Computed values

According to PBEsol, RbLaSnBr6 (P312) (+2% biaxial strain in the (11-20) plane, other dimensions held) has a strain energy of 2.069 meV atom⁻¹ and an average in-plane stress (σxx + σyy)/2 (tensile > 0) of 0.388 GPa.
At the PET-OMAD-S (machine-learned potential) level, TiNb₅Al₂C₄ (P3m1, trigonal) shows an isotropic shear modulus μ (Hill approximation) of 112.2 GPa, an isotropic Young's modulus in the Voigt–Reuss–Hill (VRH) scheme of 277.0 GPa, an elastic stiffness constant C11 of 305.5 GPa, an elastic stiffness constant C12 of 89.40 GPa, an elastic stiffness constant C13 of 120.4 GPa and an elastic stiffness constant C33 of 297.2 GPa.
According to OFR2, Sc₂HfP₂ (Immm, orthorhombic) has a density of states within about 0.2 eV of the Fermi energy of 0.601 states/eV per atom.
According to r2SCAN+D3(BJ), CsKScBiSe₄ (P2/m, monoclinic) has a directionally averaged hole effective mass (harmonic mean) of 0.766 m0.
At the r2SCAN level, Ag₂Cu₃Al₃ (R32, rhombohedral) shows a density of states within about 0.2 eV of the Fermi energy of 0.298 states/eV per atom.
According to r2SCAN, Rh5Mg (Cmmm) has a density of states within about 0.2 eV of the Fermi energy of 1.172 states/eV per atom.
According to r2SCAN, Sc₆O (P3̄1m, trigonal) (uniaxial strain ε = -1.5% along [0001]) has a mean transverse strain ε_trans of 0.307 %.
According to LDA, Hf₂MoPd (P4/mmm, tetragonal) has a density of states within about 0.2 eV of the Fermi energy of 0.623 states/eV per atom and a ⟨vF⟩ of 4.053 10⁵ m/s.
According to PBEsol, In2Al3P4As (R3m) has a directionally averaged hole effective mass (harmonic mean) of 0.249 m0.
According to MS-PBEl, ordered YGa₁.₅Al₁.₅ (Pmmm, orthorhombic) has a formation energy per atom of -0.49 eV per atom.
According to r2SCAN+SOC, LaYSb (P4/nmm, tetragonal) has a density of states within about 0.4 eV of the Fermi energy of 0.905 states/eV per atom.
According to LAK, Pt₃Ag₅ (R3̄m, rhombohedral) has a formation energy per atom of -0.06 eV per atom.
At the r2SCAN+rVV10 level, Ti₃Te₅Se (P31m, trigonal) shows a formation energy per atom of -0.91 eV per atom.
According to LDA, CuIn (P6₃/mmc, hexagonal) (uniaxial strain ε = -3% along [11̄00]) has a density of states within about 0.2 eV of the Fermi energy of 0.408 states/eV per atom, a ⟨vF⟩ of 10.64 10⁵ m/s, a strain energy of 2.412 meV atom⁻¹ and a uniaxial tensile stress (negative in compression) of -1.274 GPa.
According to rigid-ion Morse (force field), ordered Mg₀.₆Zn₀.₄O (R3̄m, rhombohedral) ((0001) biaxial strain, ε = -0.8%) has a volume per atom of 9.2 A^3/atom.
According to r2SCAN+D3(BJ)-ATM, ordered Hg₀.₂₅Mg₀.₇₅Se₀.₇₅Te₀.₂₅ (P3m1, trigonal) ((112̄0) biaxial strain, ε = -1.2%) has a volume per atom of 27.9 A^3/atom.
At the HSE06 level, Ag₃Pd₅Ni₂ (Pm, monoclinic) shows a calculated energy band gap of 0.00 eV.
At the optB86b-vdW level, MgTa2Sn (P4/mmm) shows a lowest ω_opt(Γ) (< 0 if imaginary) of 117.4 1/cm.
According to HSEsol, ScHfTi2C4 (P2/m) has a density of states within about 0.2 eV of the Fermi energy of 0.244 states/eV per atom.
According to rVV10, NaZnCl₃ (Cmc2₁, orthorhombic) has a bulk modulus B0 of 19 GPa.
At the HSE06 level, NaYIn₂Cl₆ (R3, rhombohedral) shows a formation energy per atom of -1.76 eV per atom.
At the r2SCAN level, CdIn2PbCl6 (R3) (remark: without LO-TO splitting) shows an ω_max(Γ) of 263 1/cm.
At the LDA level, Ba₂SrS₃ (P3̄m1, trigonal) shows an electron effective mass m* of 0.43 m0.
At the r2SCANh level, CuAsO₄ (I4̄, tetragonal) shows a calculated minimum vertical band gap of 2.074 eV.